Q: What does HSE06 give for GaInTe in P3m1, no. 156 (uniaxially strained by -2% along [0001])?
A: The average volume per atom is 28.4 Å^3/atom.

Task: estimate the TPSS result for Nb2Pt in P4/nmm.
Answer: average volume per atom 17.3 Å^3/atom

Q: What does PBEsol give for Co2ZrGe2 in I4/mmm (-0.8% biaxial strain in the (110) plane)?
A: The average volume per atom is 14.0 Å^3/atom.

Task: estimate the r²SCAN result for FePb2 in P42/mnm (remark: not the ground state).
Answer: average volume per atom 26.6 Å^3/atom

Task: estimate the BEEF-vdW result for CdGa4P4Se in R3m, no. 160.
Answer: average volume per atom 22.5 Å^3/atom

Q: What does PBEsol give for Ca2HgSe4Zn in R3m, no. 160?
A: The average volume per atom is 29.6 Å^3/atom.

Task: estimate the PET-OMat-S (machine-learned potential) result for La2NiTe in R-3m.
Answer: average volume per atom 29.8 Å^3/atom

Q: What does SCAN+rVV10 give for BrCaNSr in R-3m, no. 166?
A: The average volume per atom is 22.1 Å^3/atom.

Task: estimate the r2SCAN+D4 result for MgZn4Se5 in I-4m2 (-4.5% biaxial strain in the (001) plane).
Answer: average volume per atom 22.2 Å^3/atom

Q: What does SevenNet-0 (machine-learned potential) give for STe6Zn7 in R-3m, no. 166?
A: The average volume per atom is 22.9 Å^3/atom.

Task: estimate the HSE06 result for lutetium hafnate in C2/m, no. 12.
Answer: average volume per atom 15.8 Å^3/atom

Q: What does SevenNet-0 (machine-learned potential) give for BaBi2CaI2O4 in Amm2, no. 38?
A: The average volume per atom is 24.4 Å^3/atom.